DFT results

LiCaH₃ (Pm3̄m) by r2SCAN => total magnetic moment per atom 0.0 μB/atom
YIr₃B₂ (P6/mmm) by r2SCAN+rVV10 => total magnetic moment per atom 0.0 μB/atom
Rb3Cu3As2 (R-3m) by r2SCAN+rVV10 => total magnetic moment per atom 0.0 μB/atom
W₃ReGeAs₅ (Cm) by r2SCAN => total magnetic moment per atom 0.0 μB/atom
Tl3TaS4 (I-43m) by r2SCAN+rVV10 => total magnetic moment per atom 0.0 μB/atom
CdBeF4 (I41/amd) by r2SCAN => total magnetic moment per atom 0.0 μB/atom
PaRu₃B (Pm3̄m) by r2SCAN => total magnetic moment per atom 0.0 μB/atom
ZrTa₃C₄ (Cmmm) by r2SCAN => total magnetic moment per atom 0.0 μB/atom
rubidium lead fluoride (Pnma) by LDA => total magnetic moment per atom 0.0 μB/atom
mercury indium sulfide (Pmm2) by r2SCAN => total magnetic moment per atom 0.0 μB/atom
xenotime yttrium phosphate by r2SCAN => total magnetic moment per atom 0.0 μB/atom
AlZrTe (P4/nmm) by r2SCAN+rVV10 => total magnetic moment per atom 0.0 μB/atom
fcc copper by PBE => total magnetic moment per atom 0.0 μB/atom
Ba2La6Te7 (Fm-3m) by r2SCAN+rVV10 => total magnetic moment per atom 0.0 μB/atom
BaIrGe₃ (I4mm) by r2SCAN+rVV10 => total magnetic moment per atom 0.0 μB/atom
Pb₂InBr₅ (I4/mcm) by r2SCAN+rVV10 => total magnetic moment per atom 0.0 μB/atom
Sc2Co3Si5 (C2/c) by r2SCAN (remark: the magnetic order is undecided) => total magnetic moment per atom 0.0 μB/atom
Zr₅CuSn₃ (P6₃/mcm) by r2SCAN => total magnetic moment per atom 0.0 μB/atom
CaSbO₂I (Cmcm) by PBEsol => total magnetic moment per atom 0.0 μB/atom
AcBeSi (I4₁md) by r2SCAN => total magnetic moment per atom 0.2 μB/atom
PrCoAs₂ (P2₁/m) by r2SCAN (remark: 4f moments left out) => total magnetic moment per atom 0.0 μB/atom
h-ditungsten trinitride by r2SCAN => total magnetic moment per atom 0.0 μB/atom
K₂Ca(CN₂)₂ (P4̄) by HSE06 => total magnetic moment per atom 0.0 μB/atom
Th₂Au (I4/mcm) by PBE => total magnetic moment per atom 0.0 μB/atom
lithium imide (Cmcm) by r2SCAN+rVV10 => total magnetic moment per atom 0.0 μB/atom
Ba₃Ir₄Sb₄ (I4̄3m) by r2SCAN+rVV10 => total magnetic moment per atom 0.2 μB/atom
Pt₂Pb (I4/mmm) by r2SCAN+rVV10 => total magnetic moment per atom 0.0 μB/atom
Mg₂I₃ (P3̄1m) by r2SCAN+rVV10 => total magnetic moment per atom 0.0 μB/atom
Ba₃PN (P6₃/mmc) by r2SCAN+rVV10 => total magnetic moment per atom 0.0 μB/atom
Tl₂CuAlS₃ (Cm) by r2SCAN+rVV10 => total magnetic moment per atom 0.0 μB/atom
Cu₂As (P4/nmm) by PBE => total magnetic moment per atom 0.0 μB/atom
AcS (P6₃/mmc) by r2SCAN+rVV10 => total magnetic moment per atom 0.0 μB/atom